Computed values

Calculations on BiZnBa2P (space group P21/m) with r2SCAN shifted to the HSE06 gap with spin–orbit coupling yield a RI (long-wavelength limit) of 3.26, a high-frequency dielectric constant of 10.7, an index of refraction at 589 nm of 3.18, a birefringence Δn at long wavelengths of 0.873, a Δn at 589 nm of 0.681 and a direct absorption onset at α = 1 μm⁻¹ of 0.96 eV.
With r2SCAN+rVV10, we obtain for IrBi2 (space group P21/c) an imaginary part of the dielectric constant due to interband transitions at 0.5 eV of 14, an imaginary part of the dielectric constant due to interband transitions at 0.75 eV of 29, an imaginary part of the dielectric constant due to interband transitions at 1 eV of 33, an imaginary part of the dielectric constant due to interband transitions at 1.25 eV of 30, an imaginary part of the dielectric constant due to interband transitions at 1.5 eV of 26 and an imaginary part of the dielectric constant due to interband transitions at 2 eV of 24.
Calculations on Th2Ni17-type Zn17Y2 with DFT (r2SCAN) yield a first-neighbor distance r(Zn–Zn) of 2.51 angstrom and a d_NN(Y–Zn) of 3.04 angstrom.
With DFT (r2SCAN), we obtain for Ba2Au4Ga3Ge (space group P-4m2) a Ge quadrupolar coupling constant C_Q (absolute value) of 34.7 MHz and a highest Ge NQR frequency of 5.79 MHz.